Computed values

| crystal | functional | remark | result |
|---|---|---|---|
| PdS2/PtS2 heterobilayer | r²SCAN+rVV10 with HSE06 band edges | this method failed a lab check: barrier for holes | valence band offset (PtS2 relative to PdS2) -0.603 eV |
| interface between Co (0001) and rutile-type GeO2 (110) | r²SCAN+rVV10 | this method failed a lab check: a work of adhesion's change between two substrates | work of separation 1.58 J/m²; work of adhesion (limited to the metal's work of cohesion) 1.58 J/m²; contact angle θ 112 ° |
| P-3m1 MgBr2(0001) on R3m ZrCl2(0001) | r²SCAN+rVV10 | - | work of separation 0.192 J/m²; shortest interfacial contact distance 3.54 Å; interface dipole 0.0319 eV |
| cubic NaF (100)/tetragonal BaTe3 (100) interface | r²SCAN+rVV10 | - | work of separation 0.137 J/m²; shortest interfacial contact distance 3.14 Å; interface dipole -0.314 eV |